formula & space group & system & theory & theoretical energy band gap [eV] \\
\hline
C$_{14}$H$_{24}$Sn$_2$ & No. 12 & - & HISS & 6.10 \\
MnPtCu2 & P4/mmm & at 10 GPa & mTASK & 0.00 \\
GaCdSbS & No. 160 & +1.5% biaxial strain in the (11-20) plane & PBEsol & 0.00 \\
Sn$_2$PbCaTe$_4$ & No. 74 & Imma order with 62% unlike pairs & HSE03 & 0.44 \\
ZnTiN2 & Pna21 & - & B3PW91 & 3.85 \\
Y2CoPdC & P4/mmm & - & PBEsol+SOC & 0.00 \\
Ni$_2$Sc & No. 227 & +2% uniaxial strain along [001] & HSE06 & 0.00 \\
ZrW$_3$S$_8$ & No. 187 & on the lattice of W3VS8 & rSCAN & 0.00 \\
C6H8FNTe2 & P4_1, No. 76 & - & HSE06+D3 & 2.67 \\
Cs2NaP & P63/mmc & on the lattice of Rb2NaP & HSE06 & 1.33 \\
Al$_3$Co$_2$Mn & No. 123 & - & HSE06 & 0.00 \\
Al$_2$NiCo & No. 51 & - & vdW-DF-cx & 0.00 \\
HgGeSe & No. 156 & - & HSE06 & 0.00 \\
AlW$_5$N$_6$ & No. 156 & - & HISS+SOC & 0.00 \\
PtPdYb$_2$Sb$_2$ & No. 115 & - & HSE06 & 0.00 \\
HfCuGa2 & Cmcm & - & r2SCAN-L & 0.00 \\
GaAlSc$_3$N$_5$ & No. 44 & - & MN15 & 3.36 \\
Fe$_4$Mo$_3$NbTi$_4$ & No. 10 & at 4 GPa & PBEsol & 0.00 \\
Cu3NiTe4 & P-43m & on the lattice of Cu3ZnTe4 & HSE06 & 0.00 \\
Y$_2$LaO$_4$I & No. 123 & on the lattice of LaBi2O4I & r2SCAN & 2.68 \\
Al4B3P7 & Imm2 & - & PBE0 & 2.13 \\
Pt$_4$WMoSi$_6$ & No. 6 & -3% biaxial strain in the (001) plane & WC & 0.00 \\
C$_3$H$_5$N$_9$ & No. 2 & -2% biaxial strain in the (001) plane & HSE06+D3 & 4.65 \\
SrBaSi$_4$ & No. 191 & on the lattice of BaCaSi4 & OFR2 & 0.00 \\